[r²SCAN] orthorhombic ThCoGa4 in Cmcm, no. 63: density = 8.94 g/cm³, energy above competing phases = 1 meV/atom, cohesive energy = 4.13 eV/atom, states at Fermi level = 0.40 per eV per atom
[r²SCAN] Ti2ReB2 in P4/mbm: formation energy = -0.90 eV/atom
[PBE+U fit to orders, mean field] Tl2NiMnCl6 in P4/mmm, transition: Néel: mean-field Néel temperature by the fit to orders = 214 K
[r²SCAN] orthorhombic LiMn4Zn4Ge4 in Imm2, no. 44: volume = 15.4 Å³/atom
[r²SCAN] Co2SiO4 in Fd-3m: density = 5.18 g/cm³, cohesive energy = 5.53 eV/atom [expt.: density = 5.174 g/cm³ (spinel, from X-ray cell)]
[r²SCAN] tetragonal LuHf2TaO8 in I-42m, no. 121: magnetic moment = 0.00 μB/atom
[HSE] rhombohedral HgWF6 in R-3, no. 148: calculated least direct gap = 1.65 eV
[r²SCAN] orthorhombic LaScSe3 in Cmcm, no. 63: density = 5.51 g/cm³, cohesive energy = 5.28 eV/atom